| crystal | case | functional | remark | result |
|---|---|---|---|---|
| gaseous LaMeCl2 | name: dichloro(methyl)lanthanum | ωB97X-D3(BJ) | - | interatomic distance d(La-C) 2.459 angstrom; La–Cl interatomic distance (central atom to ligand) 2.607 angstrom; C–La–Cl angle 111 deg; Cl-La-Cl bond angle 121 deg |
| gaseous LaMe2 | name: dimethyllanthanum | ωB97X-D3(BJ) | - | La–C interatomic distance (central atom to ligand) 2.485 angstrom; C-La-C bond angle 109 deg |
| gaseous La(CF3)2 | name: bis(trifluoromethyl)lanthanum | ωB97X-D3(BJ) | the neutral has a lower form | La–C interatomic distance (central atom to ligand) 2.571 angstrom; C-La-C bond angle 103 deg |
| gaseous La(vinyl)Cl2 | - | PBE0-D3(BJ) | - | R(La-C), central atom-ligand 2.401 angstrom; R(La-Cl), central atom-ligand 2.595 angstrom; central La atomic charge from intrinsic atomic orbitals 1.15 e; Bader charge of the central La atom 2.03 e |